According to r2SCAN+rVV10, the band of the Hf-O stretch of OH bonded to Hf (mixed with the bend of OH bonded to Hf; the 3rd highest in wavenumber of 3 such; 2 modes per cell) at the reacting site before the step Hf-O-H* + InMe3 → Hf-O-InMe2* + CH4 (earlier: HfCl4 binds at O-H and loses Cl as HCl, then H2O replaces the grafted group's Cl with OH, releasing HCl (three times)) on α-cristobalite SiO2(101) surface with 4.9 single silanol groups per nm² (1.6 nm² cell) has a mean bond length ⟨r⟩ of the stretching bonds of 2.016 angstrom, a longitudinal Cartesian force constant between the bonded atoms of 15.1 eV/Å² and a band composition (share of the assigned motion) of 61 %.
According to r²SCAN, polar orthorhombic (Pca21) Hf0.5Zr0.5O2 with Sc on 6.25% of the cation sites and H on 3.12% of the anion sites (stress-free, one quasi-random Hf15Zr15Sc2O62H2 cell) (remark: not checked against measurements) has a bulk modulus (Voigt–Reuss–Hill average) of 210 GPa and a shear modulus G (VRH) of 108 GPa.
At the HSE06 on r2SCAN geometries level, an In atom (bonded to 5 O; 2.89 Å from the defect) at an O vacancy (charge 0; the missing O was bonded to 2 In and 1 Ga; nearest metals Ga at 1.6 Å, In at 1.7 Å, In at 2.7 Å, In at 2.9 Å and Ga at 3.4 Å) in amorphous InGaO_x (In/Ga = 1/2) (remark: such values missed their lab check, which had only other elements; a learned potential made the glass) shows a ¹¹⁵In NQCC (C_Q) of 201 MHz.
At the PBEsol on HSE06 geometries level, a Si dangling bond (backed by three Si) (charge -1; 0.5 Å into the Si from the interface; nearest its centre are Si at 0.0 Å, Si at 2.4 Å and Si at 2.4 Å) in a stack of SiO2 on (001) silicon under 1.5% in-plane biaxial compression (remark: atoms' shifts narrowly missed their lab check; one small model of the interface) shows a defect-induced Si 2p BE shift in the initial-state approximation (one atom, 3.6 Å from the defect center) of -0.27 eV, a change in Si 2p binding energy on introducing the defect (initial-state model, 2-atom average at 3.7 Å from the defect centre) of -0.40 eV, a change in Si 2p binding energy on introducing the defect (initial-state model, 3-atom average at 3.9 Å from the defect centre) of -0.37 eV, a change in O 1s binding energy on introducing the defect (initial-state model, 2-atom average at 4.0 Å from the defect centre) of -0.29 eV, a defect-induced Si 2p BE shift in the initial-state approximation (one atom, 4.0 Å from the defect center) of -0.38 eV and a defect-induced O 1s BE shift in the initial-state approximation (one atom, 4.1 Å from the defect center) of -0.33 eV.
At the r2SCAN+rVV10 level, a single P adatom on Mo(211) (remark: the slab's magnetism may be an artefact) shows a distance to the closest Mo atom at the energetically most favorable site of 2.45 angstrom, a Δz from the clean surface's topmost atom, at the most stable binding site of 1.00 angstrom, a Bader charge at the most stable site of -0.95 e and an adatom local spin magnetic moment, magnitude, by Hirshfeld analysis at the energetically most favourable site of 0.00 μB.
According to r²SCAN, Ta substituting for Ni in amorphous Ni60Nb40 (mean over sites) (remark: not checked against measurements; a learned potential made the glass; only 2 sites gave a value) has an energy of substitution with Ta and Ni chemical potentials taken from the bulk elements of 1.02 eV.
At the r²SCAN level, Os_{Mo} in MoP (molybdenum phosphide) (space group P-6m2) shows an Os Bader charge of -0.04 e, a local magnetic moment on Os of 0 μB, a relaxation volume ΔV_rel of -1.4 Å3, a minimum Os-P distance of 2.46 angstrom and a minimum Os-Mo distance of 3.14 angstrom.
According to r²SCAN, Cl hopping between interstitial positions in Ti2AlN (titanium aluminum nitride) (space group P63/mmc) (at the highest saddle for diffusion within the (001) plane, Cl next to 3 Al and 3 Ti and 1 N) has a lowest of the three local vibrational mode energies of Cl (host atoms fixed) of 30 meV, a Cl LVM energy (middle of 3 modes, fixed host) of 31 meV and a vibrational quantum hν of Cl in a rigid host (stiffest of three modes) of 36 meV.
At the HSE level, the (B_{C}–Ge_{Si}) defect complex in 4H-silicon carbide (space group P63mc) (4H polytype, charge 0, spin 1/2, on the hexagonal site of Si and the quasi-cubic site of C, about C1 symmetry, nucleus: Si with 3 C at 1.87 to 1.90 Å and 1 B at 1.98 Å, 1.98 Å from the atom with the most spin) shows a N↑ − N↓ in the atom's Voronoi cell of 0.089 electrons, a PAW-sphere s spin population of the atom of 0.004 electrons, a Np↑ − Np↓ in the atom's PAW sphere of 0.052 electrons and a d-projected spin magnetization within the atom's PAW sphere of 0.014 electrons.
At the r²SCAN level, Cl substituting for Co at the coincidence interface of Si-terminated CoSi2(111) with Ta-terminated WC-type TaN(0001) (one solute atom per 0.86 nm², matched at 7:12 surface cells, rotated by 10.9°, TaN strained by -2.2% and -2.2%) (remark: not checked against measurements; an idealized interface, with no sites tried inside the TaN; the solute relaxes over 1 Å off that site) shows a segregation energy at the most stable site, relative to a substitutional site in bulk CoSi2 (negative = favorable segregation) of -0.26 eV.
According to HISS, the (C_{N}–V_{N}) defect complex in β-silicon nitride (space group P63/m) (on the N site with 3 Si neighbours at a mean 1.73 Å and the N site with 3 Si neighbours at a mean 1.74 Å, net spin 0 μB at charge 0 and 1 μB at charge -1) (remark: one vibration describes it poorly; such barriers missed their lab check, and real ones can be far lower) has a Marcus electron-capture barrier, q = 0 of 0.16 eV and a ΔEb for h⁺ capture (Marcus), initial charge state -1 of 1.11 eV.
At the r2SCAN + T-matrix level, B_{Ga} in ZnInGaO4 (indium gallium zinc oxide) (space group R3m) (ordered model, neutral) (remark: not checked against measurements; the real, disordered material conducts heat much less well) shows a lowest frequency of resonant phonon scattering, identified from phase shifts, sharp or broad of 4.0 THz.